We ran r2SCAN meta-GGA on a neutral Hf vacancy (site 2 of 2) in Hf3ZrS8 in C2/m (24-atom cell, from the pure elements) (remark: doubtful: it includes the strain energy of another functional's geometry) and found that its E_f is 9.8 eV.

We ran r2SCAN meta-GGA on a neutral missing C atom in Mo₃CrC₂N₂ in P6̄m2 (32-atom cell, μi = μi(pure element)) and found that its E_f is 1.6 eV.

We ran DFT (PBE) on a neutral C interstitial in hP12-WB2 in P63/mmc (48-atom cell, B-rich) and found that its E_f is 5.1 eV.

When a neutral single vacancy in diamond-cubic Ge (32-atom cell, μi = μi(pure element)) is calculated with DFT (PBEsol), the E_f is 2.5 eV. Experiment gives Ge (Fd-3m) a vacancy formation energy of 1.999 eV.

When a neutral As-on-P antisite in Fe₂CaPAs in I4mm (25-atom cell, μi = μi(pure element)) is calculated with r2SCAN meta-GGA (remark: doubtful: it includes the strain energy of another functional's geometry), the E_f is 1.0 eV.

We ran SevenNet-l3i5 (machine-learned potential) on neutral H at an interstitial site in Y₂TeO₆ in R3̄ (36-atom cell, μi = μi(pure element)) and found that its E_f is -0.1 eV.

When a neutral In-on-Al antisite in MgInAlO4 in R3m (28-atom cell, from the pure elements) is calculated with DFT (PBEsol), the E_f is 4.3 eV.

When a neutral missing Na atom in TiNaKO₃ in C2/c (36-atom cell, μi = μi(pure element)) is calculated with DFT (PBEsol), the E_f is 4.1 eV.

We ran DFT (PBE) on a neutral missing Te atom (site 6 of 7) in GeBiSb₃Te₇ in P3m1 (36-atom cell, μi = μi(pure element)) (remark: doubtful: it includes the strain energy of another functional's geometry) and found that its E_f is 1.7 eV.

We ran DFT (PBE) on a neutral missing N atom (site 2 of 4) in Zr₂HfN₃ in P3̄m1 (36-atom cell, μi = μi(pure element)) and found that its E_f is 3.2 eV.

When a neutral Au-on-In antisite in Au2InGa2 in P63/mmc (30-atom cell, from the pure elements) is calculated with SevenNet-l3i5 (machine-learned potential), the E_f is 0.6 eV.

We ran MACE-MPA-0 (machine-learned potential) on a neutral missing Cr atom (site 1 of 2) in Cr₂Hf in P6₃/mmc (36-atom supercell, Hf-rich conditions) and found that its E_f is 2.5 eV.